Calculated properties

orthorhombic Pb3SnSSe3 (Amm2), neutral selenium self-interstitial (Se_{i}), 32-atom supercell by LAK (remark: doubtful: the cells may differ in a second way, such as a distortion that only some of them made, so their differences needn't come from the stated change) => calculated largest energy gap near the Fermi level 0.436 eV, calculated HOMO-LUMO gap 0.436 eV
orthorhombic Ag3PSe4 (Pmn21) by HSE06 (remark: doubtful: this method may have relaxed the cell to another structure than the given one) => calculated largest energy gap near the Fermi level 1.311 eV, calculated HOMO-LUMO gap 1.311 eV